First-principles data

| crystal | space group | case | functional | remark | isotropic ²⁹Si hyperfine coupling a [MHz] | axial ²⁹Si hyperfine coupling b (A∥ = a + 2b) [MHz] |
|---|---|---|---|---|---|---|
| β-silicon nitride | P63/m | nearest-neighbor O_i–Si_N pair, charge 0, spin 1/2, on the N site with 3 Si at a mean 1.74 Å, about C1 symmetry, nucleus: Si with 4 N at 1.72 to 1.82 Å, 3.0 Å from the atom with the most spin | PBEsol on HSE06 geometries | this charge is never the stable one; the isotropic part lacks core polarization | -22.3 | -0.65 |
| α-quartz silica | - | nearest-neighbor Cu_i–Al_Si pair, charge -1, spin 1/2, about C2 symmetry, nucleus: Si with 4 O at 1.65 to 1.72 Å and 1 Cu at 2.30 Å, 2.3 Å from the atom with the most spin | PBEsol on HSE06 geometries | this charge is never the stable one; the isotropic part lacks core polarization | -261 | -16.9 |
| 4H-silicon carbide | - | nearest-neighbor O_i–O_C pair, 4H polytype, charge +1, spin 1/2, on the hexagonal site of C, about Cs symmetry, nucleus: Si with 4 C at 1.87 to 1.89 Å, 2.98 Å from the atom with the most spin | HSE06 | this charge is never the stable one; the isotropic part lacks core polarization | -30.1 | -2.99 |
| silicon-I | - | nearest-neighbor N_i–As_Si pair, charge +1, spin 1/2, about C1 symmetry, nucleus: Si with 4 Si at 2.36 to 2.45 Å, 5.67 Å from the atom with the most spin | HSE06 | this charge is never the stable one; the isotropic part lacks core polarization | -87.8 | -7.02 |